Calculated properties

Ru(CH3C(O)CHC(CH2)O)(acac)(CO)2 adsorbed on Ru(0001) (acac: acetylacetonate) was studied in RPBE//rev-vdW-DF2 (remark: the same calculation in rev-vdW-DF2 missed its lab check), where its E_form using solid Ru and CH₄, H₂O and H₂ gases as references equals 16.68 eV.
Mo(CO)3 adsorbed on Si-terminated Mo5Si3(110) was studied in rev-vdW-DF2 (remark: this method missed its lab check), where its E_form using solid Mo and CH₄, H₂O and H₂ gases as references equals 4.24 eV.
Within RPBE//rev-vdW-DF2, NbI adsorbed on Si-terminated NbSi2(10-12) (remark: the same calculation in rev-vdW-DF2 missed its lab check) is found to have a formation energy relative to Nb(s), HI(g) and H₂(g) of -1.93 eV.
an interstitial O2 molecule in amorphous In2O3 (at a site beside a void where it rests at charge 0 as a triplet O2 molecule, with O bonded to In at 2.50 Å, and O bonded to no metal, Fermi level at the conduction band minimum, against O2 gas) was studied in HISS (remark: a learned potential made the glass; not checked against measurements, and a related check on crystals missed; without dispersion; one site in one model; includes a lasting rearrangement of the glass), where its E_f (q = -2) equals -1.18 eV.
SiH2OCH3 adsorbed on Si-terminated TaSi2(10-12) was studied in RPBE//rev-vdW-DF2 (remark: the same calculation in rev-vdW-DF2 missed its lab check; the surface itself rearranges), where its formation energy referenced to gas-phase CH₄, H₂O, SiH₄ and H₂ equals 0.32 eV.
Within rev-vdW-DF2, OSiO* on Ir(211) (remark: this method missed its lab check) is found to have an energy of formation from H₂O(g), SiH₄(g) and H₂(g) of -2.70 eV.
Within HSE06 (relaxed in HSE06), a single O₂ molecule in an interstitial position in amorphous InGaZnO₄ cooled from the melt at 270 K/ps (void-adjacent site where it sits as triplet O₂ in charge state 0, neither O bonded to a metal, EF at the CBM, relative to O₂ gas) (remark: a learned potential made the glass; not checked against measurements, and a related check on crystals missed; without dispersion; one site in one model) is found to have an E_f (q = 0) of 0.90 eV, an E_f (q = -1) of -0.11 eV and an E_f (q = -2) of -0.44 eV.
O adatom on Rh(111) precovered with 5.1 O atoms per nm² (cell cross-section 1.57 nm^2) was studied in RPBE//rev-vdW-DF2 (remark: the same calculation in rev-vdW-DF2 missed its lab check on clean surfaces), where its energy of formation from H₂O(g) and H₂(g) equals 1.17 eV.
Within HSE06, H interstitial near the amorphous Al₂O₃/amorphous In₃GaZn₂O₈ interface (amorphous Al₂O₃ layer, 0.2 Å away from interface 2, bonded to 1 oxygen when the charge is +1 and to 1 gallium when it is -1, Fermi level at the top of the valence band of amorphous In₃GaZn₂O₈, with respect to H₂ molecules) (remark: one site in one model; its depth differs with its charge; not checked against measurements) is found to have an E_f (q = +1) of -3.19 eV.
SiH₂I on (131)-oriented C54 TiSi₂ with a mixed Si/Ti terminating layer (crystal axes chosen so that a < b < c) was studied in r²SCAN+rVV10//rev-vdW-DF2 (remark: the same calculation in rev-vdW-DF2 missed its lab check), where its energy of formation from SiH₄(g), HI(g) and H₂(g) equals -2.63 eV.
the molecular N₂ interstitial defect in amorphous InZnO (In/Zn = 2/1) (at a void-edge site hosting molecular N₂ at q = 0, one N coordinated to Zn at 2.43 Å, the other not metal-coordinated, EF = EC, N₂ gas reference) was studied in r2SCAN (remark: a learned potential made the glass; not checked against measurements; without dispersion; one site in one model), where its E_f (q = 0) equals 1.65 eV.
Within rev-vdW-DF2, the atomic C adsorbate on the Si-terminated PtSi(011) slab (axis setting b < a < c) (remark: this method missed its lab check) is found to have an energy of formation from CH₄(g) and H₂(g) of 3.39 eV.
Within HISS, a Si vacancy defect near the (110) Si/SiO₂ interface (Si side of interface 1, depth 4.7 Å, site with 4 Si neighbors, EF = E_VBM of Si, Si reference) (remark: one site in one model; a nearby site is lower; a lower state of another sort isn't counted; not checked against measurements) is found to have an E_f (q = +2) of 4.55 eV and an E_f (q = +1) of 4.42 eV.
interstitial O in amorphous In-Ga-Zn-O with an In:Ga:Zn atomic ratio of 1:4:1 (at a site where it rests at charge 0 as a peroxide ion, with O bonded to In at 2.17 Å, In at 2.23 Å, and O bonded to Ga at 1.93 Å, Ga at 2.02 Å, Fermi level at the conduction band minimum, against ½O2) was studied in r2SCAN (remark: a learned potential made the glass; not checked against measurements, and a related check on crystals missed; a single hole may be bound too weakly; one site in one model), where its E_f (q = -1) equals 0.04 eV.
SiH₂I adsorbate on the silicon-terminated (112) face of tetragonal-phase WSi₂ was studied in optB88-vdW//rev-vdW-DF2 (remark: the same calculation in rev-vdW-DF2 missed its lab check; some starts fell apart, so it may be short-lived), where its energy of formation from SiH₄(g), HI(g) and H₂(g) equals -1.80 eV.
an interstitial N2 molecule in amorphous In-Ga-Zn oxide (In:Ga:Zn = 1:2:1) (at a site beside a void where it rests at charge 0 as an N2 molecule, with N bonded to no metal, and N bonded to no metal, Fermi level at the conduction band minimum, against N2 gas) was studied in HISS (remark: a learned potential made the glass; not checked against measurements; without dispersion; one site in one model), where its E_f (q = 0) equals 1.22 eV.
Within r2SCAN, the molecular O₂ interstitial defect in amorphous InZnO (In/Zn = 1/3) (at a site beside a void where it rests at charge 0 as a triplet O2 molecule, with O bonded to Zn at 2.36 Å, and O bonded to Zn at 2.31 Å, Fermi level at the conduction band minimum, against O2 gas) (remark: a learned potential made the glass; not checked against measurements, and a related check on crystals missed; without dispersion; one site in one model) is found to have an E_f (q = -1) of 1.25 eV and an E_f (q = -2) of 0.93 eV.
CH₂NC adsorbed on the Ni/Si-terminated NiSi(111) surface was studied in rev-vdW-DF2 (remark: this method missed its lab check), where its energy of formation from CH₄(g), NH₃(g) and H₂(g) equals 2.66 eV.
Within optB88-vdW//rev-vdW-DF2, Mo(HCl)NCl/β-Mo₂N(001) (mixed Mo/N termination) (remark: the same calculation in rev-vdW-DF2 missed its lab check) is found to have an E_form using solid Mo and HCl, NH₃ and H₂ gases as references of -1.73 eV.
Within r2SCAN, one added water molecule (whole or as two hydroxyls) in amorphous In-Ga-Zn oxide (In:Ga:Zn = 4:1:1) (at a site beside a void where it rests at charge 0 as two hydroxyls, with O bonded to Ga at 2.04 Å, In at 2.34 Å, In at 2.38 Å, and O bonded to In at 2.21 Å, In at 2.24 Å, In at 2.28 Å, Fermi level at the conduction band minimum, against water vapour) (remark: a learned potential made the glass; not checked against measurements, and a related check on crystals missed; without dispersion; one site in one model) is found to have an E_f (q = 0) of -1.49 eV.
Within optB88-vdW//rev-vdW-DF2, CH₂/MoSi₂(10-11) (hexagonal phase, Si termination) (remark: the same calculation in rev-vdW-DF2 missed its lab check) is found to have an energy of formation from CH₄(g) and H₂(g) of 0.39 eV.
TiCpCl adsorbed on N/Ti-terminated TiN(100) was studied in r²SCAN+rVV10//rev-vdW-DF2 (remark: the same calculation in rev-vdW-DF2 missed its lab check), where its E_form using solid Ti and CH₄, HCl and H₂ gases as references equals 2.57 eV.
one F atom replacing one O atom in amorphous In-Ga-Zn oxide (In:Ga:Zn atomic ratio 3:1:2) (O site, original bond lengths Ga–O 1.85 Å, Zn–O 2.02 and 2.05 Å, In–O 2.11 Å, EF at the CBM, referenced to ½F₂ and ½O₂) was studied in HSE06 (relaxed in HSE06) (remark: a learned potential made the glass; not checked against measurements; one site in one model), where its E_f (q = +1) equals -0.80 eV.
Within r²SCAN+rVV10//rev-vdW-DF2, surface-bound SiH₂N(C(CH₃)(NCH(CH₃)₂))(CH(CH₃)₂) on the Si-terminated (111) facet of CoSi₂ (remark: the same calculation in rev-vdW-DF2 missed its lab check) is found to have a formation energy referenced to gas-phase CH₄, NH₃, SiH₄ and H₂ of 5.01 eV.
oxygen vacancy near the a-HfO₂/a-InGaZn₄O₇ interface (distance to interface 2 = 2.0 Å, in a-InGaZn₄O₇, neighbors 1 × Ga, 1 × In, 2 × Zn, EF − E_VBM(a-InGaZn₄O₇) = 0, μ from the O₂ molecule) was studied in HISS (remark: one site in one model; includes a wider rearrangement of the stack; not converged with the cell's size; not checked against measurements), where its E_f (q = +1) equals 1.71 eV.
Mo(CH₃)Cl₂* on Mo(110) was studied in RPBE//rev-vdW-DF2 (remark: the same calculation in rev-vdW-DF2 missed its lab check; some starts fell apart, so it may be short-lived), where its E_form using solid Mo and CH₄, HCl and H₂ gases as references equals -0.84 eV.
Within r2SCAN, fluorine substituting for oxygen in amorphous gallium zinc oxide with Ga:Zn = 1:2 (O site, host d(O–Zn) = 1.90, 1.92, 1.95, 2.04 Å, EF = E_CBM, μ = ½E(F₂) and ½E(O₂)) (remark: a learned potential made the glass; not checked against measurements; one site in one model) is found to have an E_f (q = +1) of -0.87 eV.
Within HISS, H_i at the a-SiO₂/a-InGaZnO₄ interface (model no. 2) (1.5 Å into the amorphous SiO2 from interface 1, bonded to 1 O at charge +1, bonded to 1 O at charge -1, Fermi level at the VBM of amorphous InGaZnO4, against H2 molecules) (remark: one site in one model; includes a wider rearrangement of the stack; the H stays a proton, with its electrons on the stack's own atoms; not checked against measurements) is found to have an E_f (q = -1) of 4.33 eV.
Within r2SCAN, interstitial H near the interface of orthorhombic Hf0.5Zr0.5O2(100) on amorphous SiO2 (4.1 Å into the orthorhombic Hf0.5Zr0.5O2 from interface 2, bonded to 1 O at charge +1, bonded to 1 Hf + 2 Zr at charge -1, Fermi level at the VBM of orthorhombic Hf0.5Zr0.5O2, against H2 molecules) (remark: one site in one model; not checked against measurements) is found to have an E_f (q = -1) of 4.31 eV.
Within r²SCAN+rVV10//rev-vdW-DF2, Al(C2H5)3Br adsorbed on Al-terminated γ-TiAl(110) (remark: the same calculation in rev-vdW-DF2 missed its lab check; the slab's lower magnetic state isn't used) is found to have an E_form using solid Al and HBr, CH₄ and H₂ gases as references of 2.30 eV.
interstitial H near the SiO₂/4H-SiC interfaces on both polar faces (4.6 Å into the 4H-SiC from interface 1, the Si face, (0001), of 4H-SiC against SiO2, bonded to 1 C + 1 Si at charge +1, bonded to 3 Si at charge -1, Fermi level at the VBM of 4H-SiC, against H2 molecules) was studied in HISS (remark: one site in one model; its depth differs with its charge; not checked against measurements), where its E_f (q = -1) equals 4.50 eV.
nitrogen substituting for oxygen in amorphous indium gallium oxide with In:Ga = 2:1 (O site originally coordinated by two Ga (1.87, 1.92 Å) and one In (2.24 Å), Fermi level at the CBM, referenced to ½N₂ and ½O₂) was studied in HSE06 (remark: a learned potential made the glass; not checked against measurements, and a related check on crystals missed; a single hole may be bound too weakly; one site in one model; may include the glass's own relaxation), where its E_f (q = 0) equals 4.89 eV.